{"formula": "SrAgMnF6", "sg": "C2/c", "xc": "PBE+U", "magnetic moment per atom [Bohr magnetons per atom]": 0.44}
{"formula": "Ta2VC3", "sg": "Immm", "case": "+2.4% biaxial strain in the (001) plane, other dimensions held", "xc": "LDA", "electronic density of states near the Fermi level (within about 0.2 eV) [states/eV per atom]": 0.480}
{"formula": "K2Si2O5", "sg": "I41/a", "case": "(110) in-plane biaxial strain of -1%", "xc": "GGA-PBEsol", "m_e* [mₑ]": 0.52}
{"formula": "In2SbBi", "sg": "R3m", "xc": "GGA-PBEsol", "average volume per atom [Å^3/atom]": 36.2}
{"formula": "NbMoS4", "case": "sheet, in-plane uniaxial ε = +1%, ⊥ shortest lattice translation", "xc": "GGA-PBEsol", "lattice constant a [Å]": 3.225, "cell length b [Å]": 5.665, "average distance from each atom to its closest neighbor [Å]": 2.412, "vertical height h between the lowest and highest atoms [Å]": 3.106, "distance from molybdenum to the closest atom in its first coordination shell [Å]": 2.407, "longest Mo bond length in the first coordination shell [Å]": 2.408}
{"formula": "Ni2PAs", "sg": "P-6m2", "case": "(0001) in-plane biaxial strain of +1%", "xc": "PET-OMAD-S (machine-learned potential)", "ΔE vs. the undeformed cell [meV atom⁻¹]": 1.945, "average in-plane normal stress (+ tensile, − compressive) [GPa]": 2.347}
{"formula": "La2CF", "sg": "R-3m", "xc": "SevenNet-l3i5 (machine-learned potential)", "formation energy per atom [eV per atom]": -1.50}
{"formula": "Si4GeSn3", "sg": "P2", "xc": "LDA", "lowest Γ-point phonon frequency excluding acoustic modes (imaginary reported as negative) [cm^-1]": 57.88}
{"formula": "Cd2Hg5Se7", "sg": "R3m", "xc": "PET-MAD-S 1.6 (machine-learned potential)", "average volume per atom [Å^3/atom]": 29.5}
{"formula": "HfSi2CGe2", "sg": "Cm", "xc": "r²SCAN", "remark": "doubtful", "electronic density of states near the Fermi level (within about 0.2 eV) [states/eV per atom]": 0.333}
{"formula": "D022 TaAl3", "xc": "PW91", "electronic density of states near the Fermi level (within about 0.2 eV) [states/eV per atom]": 0.160, "mean Fermi velocity ⟨v_F⟩ [10⁵ m/s]": 3.360}
{"formula": "Co3NiSi8", "sg": "Pm-3m", "xc": "LDA", "formation energy per atom [eV per atom]": -0.60}
{"formula": "CrTiCN", "sg": "Cm", "xc": "GGA-PBEsol", "lattice constant a [Å]": 5.063, "cell length b [Å]": 2.991, "c-axis length [Å]": 5.044, "density [g/cm^3]": 5.824, "average distance from each atom to its closest neighbor [Å]": 2.052, "conventional unit-cell parameter β [degrees]": 110.0}
{"formula": "CoCd5O6", "sg": "P3m1", "xc": "CHGNet 0.3.0 (machine-learned potential)", "elastic stiffness constant C44 [GPa]": 22.41, "Poisson's ratio (Hill)": 0.386, "aggregate compressional wave velocity V_P [km/s]": 4.423, "polycrystalline shear wave velocity [km/s]": 1.905, "Debye characteristic temperature from elastic data [K]": 253.0}
{"formula": "ScGe2SbTe5", "sg": "P3m1", "xc": "rVV10", "formation energy per atom [eV per atom]": -0.40}
{"formula": "Mn3SnN", "sg": "R-3m", "case": "pressure: 8 GPa", "xc": "GGA-PBE", "computed energy band gap [eV]": 0.00}